manganese fluoride Mn<sub>2</sub>F<sub>7</sub> (space group #12); r²SCAN+U; electron DOS mass m<sub>de</sub>: 1.9 m0; CB effective density of states at room temperature: 6.7e+19 cm⁻³; E(next same-spin CB) − E(lowest CB): 0.52 eV; ΔE from CBM to opposite-spin CBM: 2.15 eV; hole effective mass m<sub>h</sub>*: 2.5 m0; hole DOS effective mass: 3.3 m0
cesium lead vanadium sulfide CsPbVS<sub>4</sub> (space group #11); r²SCAN+rVV10; electron DOS mass m<sub>de</sub>: 4.2 m0; CB effective density of states at room temperature: 2.1e+20 cm⁻³; E<sub>CB2</sub> − E<sub>CB1</sub>: 0.01 eV; hole effective mass m<sub>h</sub>*: 1.9 m0; hole DOS effective mass: 3.4 m0; valence band effective density of states N<sub>v</sub> at room temperature: 1.6e+20 cm⁻³
Sr2InRuO6 (space group C2/m); r2SCAN meta-GGA; electron DOS mass m<sub>de</sub>: 3.5 m0; CB effective density of states at room temperature: 1.7e+20 cm⁻³; E(next same-spin CB) − E(lowest CB): 0.10 eV; hole effective mass m<sub>h</sub>*: 2.6 m0; hole DOS effective mass: 2.5 m0; valence band effective density of states N<sub>v</sub> at room temperature: 1e+20 cm⁻³
C<sub>10</sub>H<sub>16</sub>FeN<sub>6</sub>O<sub>2</sub> (space group #9); r²SCAN+rVV10; electron DOS mass m<sub>de</sub>: 8.9 m0; CB effective density of states at room temperature: 6.7e+20 cm⁻³; E<sub>CB2</sub> − E<sub>CB1</sub>: 0.00 eV; hole effective mass m<sub>h</sub>*: 15 m0; hole DOS effective mass: 7.8 m0; valence band effective density of states N<sub>v</sub> at room temperature: 5.4e+20 cm⁻³
Sm3Sb5O12 (space group I-43m); r2SCAN meta-GGA; electron DOS mass m<sub>de</sub>: 11 m0; CB effective density of states at room temperature: 9e+20 cm⁻³; E<sub>CB2</sub> − E<sub>CB1</sub>: 0.00 eV; hole effective mass m<sub>h</sub>*: 6.0 m0; hole DOS effective mass: 11 m0; valence band effective density of states N<sub>v</sub> at room temperature: 9.3e+20 cm⁻³
ordered CaI<sub>0.5</sub>Br<sub>1.5</sub> (space group #164); r²SCAN+rVV10; electron DOS mass m<sub>de</sub>: 1.0 m0; CB effective density of states at room temperature: 2.6e+19 cm⁻³; E<sub>CB2</sub> − E<sub>CB1</sub>: 0.10 eV; hole effective mass m<sub>h</sub>*: 1.3 m0; hole DOS effective mass: 1.8 m0; valence band effective density of states N<sub>v</sub> at room temperature: 6e+19 cm⁻³
strontium gold phosphide Sr<sub>2</sub>AuP (space group #166); r²SCAN+rVV10; electron DOS mass m<sub>de</sub>: 0.62 m0; CB effective density of states at room temperature: 1.2e+19 cm⁻³; E<sub>CB2</sub> − E<sub>CB1</sub>: 1.26 eV; hole effective mass m<sub>h</sub>*: 3.5 m0; hole DOS effective mass: 6.7 m0; valence band effective density of states N<sub>v</sub> at room temperature: 4.4e+20 cm⁻³
lithium vanadium fluoride LiVF<sub>4</sub> (space group #13); r²SCAN+U; electron DOS mass m<sub>de</sub>: 8.5 m0; CB effective density of states at room temperature: 6.2e+20 cm⁻³; E(next same-spin CB) − E(lowest CB): 0.11 eV; ΔE from CBM to opposite-spin CBM: 1.26 eV; hole effective mass m<sub>h</sub>*: 42 m0; hole DOS effective mass: 25 m0
sodium copper aluminum arsenide Na<sub>2</sub>CuAlAs<sub>2</sub> (space group #72); r2SCAN meta-GGA; electron DOS mass m<sub>de</sub>: 0.14 m0; CB effective density of states at room temperature: 1.3e+18 cm⁻³; E<sub>CB2</sub> − E<sub>CB1</sub>: 0.38 eV; hole effective mass m<sub>h</sub>*: 0.42 m0; hole DOS effective mass: 0.60 m0; valence band effective density of states N<sub>v</sub> at room temperature: 1.2e+19 cm⁻³
K<sub>2</sub>TlAsF<sub>6</sub> (space group #1); r2SCAN meta-GGA; electron DOS mass m<sub>de</sub>: 1.2 m0; CB effective density of states at room temperature: 3.2e+19 cm⁻³; E<sub>CB2</sub> − E<sub>CB1</sub>: 0.59 eV; hole effective mass m<sub>h</sub>*: 1.8 m0; hole DOS effective mass: 2.0 m0; valence band effective density of states N<sub>v</sub> at room temperature: 7.2e+19 cm⁻³
Cs3Er(AsO4)2 (space group P-3m1); r2SCAN meta-GGA; electron DOS mass m<sub>de</sub>: 0.43 m0; CB effective density of states at room temperature: 7.1e+18 cm⁻³; E<sub>CB2</sub> − E<sub>CB1</sub>: 1.36 eV; hole effective mass m<sub>h</sub>*: 6.0 m0; hole DOS effective mass: 12 m0; valence band effective density of states N<sub>v</sub> at room temperature: 1e+21 cm⁻³
sodium calcium manganese chloride NaCa<sub>2</sub>MnCl<sub>8</sub> (space group #10); r²SCAN+U+rVV10; electron DOS mass m<sub>de</sub>: 14 m0; CB effective density of states at room temperature: 1.3e+21 cm⁻³; E(next same-spin CB) − E(lowest CB): 2.55 eV; hole effective mass m<sub>h</sub>*: 18 m0; hole DOS effective mass: 11 m0; valence band effective density of states N<sub>v</sub> at room temperature: 9.7e+20 cm⁻³
Li<sub>5</sub>AlSi<sub>2</sub>O<sub>8</sub> (space group #5); r2SCAN meta-GGA; electron DOS mass m<sub>de</sub>: 0.55 m0; CB effective density of states at room temperature: 1e+19 cm⁻³; E<sub>CB2</sub> − E<sub>CB1</sub>: 3.13 eV; hole effective mass m<sub>h</sub>*: 5.8 m0; hole DOS effective mass: 7.7 m0; valence band effective density of states N<sub>v</sub> at room temperature: 5.4e+20 cm⁻³
cesium potassium dysprosium chloride Cs<sub>2</sub>KDyCl<sub>6</sub> (space group #225); r²SCAN+rVV10; electron DOS mass m<sub>de</sub>: 3.6 m0; CB effective density of states at room temperature: 1.7e+20 cm⁻³; E<sub>CB2</sub> − E<sub>CB1</sub>: 0.00 eV; hole effective mass m<sub>h</sub>*: 3.1 m0; hole DOS effective mass: 11 m0; valence band effective density of states N<sub>v</sub> at room temperature: 8.6e+20 cm⁻³
BaPtSeO<sub>6</sub> (space group #149); r2SCAN meta-GGA; electron DOS mass m<sub>de</sub>: 2.0 m0; CB effective density of states at room temperature: 7.2e+19 cm⁻³; E<sub>CB2</sub> − E<sub>CB1</sub>: 0.70 eV; hole effective mass m<sub>h</sub>*: 10 m0; hole DOS effective mass: 16 m0; valence band effective density of states N<sub>v</sub> at room temperature: 1.7e+21 cm⁻³
NaZr2V3O12 (space group R-3c); r2SCAN meta-GGA; electron DOS mass m<sub>de</sub>: 8.6 m0; CB effective density of states at room temperature: 6.4e+20 cm⁻³; E<sub>CB2</sub> − E<sub>CB1</sub>: 0.00 eV; hole effective mass m<sub>h</sub>*: 2.4 m0; hole DOS effective mass: 2.7 m0; valence band effective density of states N<sub>v</sub> at room temperature: 1.1e+20 cm⁻³